* gallogermanate bromide sodalite (Na₄Ga₃Ge₃O₁₂Br): r2SCAN mean Na on-site force constant 55 N/m, mean Ga on-site force constant 393 N/m, mean Ge on-site force constant 611 N/m, mean O on-site force constant 279 N/m, mean Br on-site force constant 39 N/m
* Ag₅BiSe₄ (Immm, No. 71): HSE06 + spin-orbit coupling intrinsic c-axis conductivity normalised by the relaxation time τ at 300 K 2.3e-05 ×10¹⁸ per Ω m s, intrinsic c-axis conductivity normalised by the relaxation time τ at 600 K 0.0060 ×10¹⁸ per Ω m s, intrinsic c-axis conductivity normalised by the relaxation time τ at 900 K 0.079 ×10¹⁸ per Ω m s
* BaCaZnAs₂ (Cmc2₁, No. 36): r2SCAN and r2SCAN+rVV10 static ε_r 17
* Y₂MnO₂Se₂ (P-4m2, No. 115): r2SCAN and HSE06 electronic part of the relative permittivity (ε_el) 5.56, lattice contribution to the permittivity ε_latt 11.2, refraction index 2.36, double refraction 0.124, below-bandgap Fresnel reflectance 0.164, electronic polarisability 19.2 Å³ per formula unit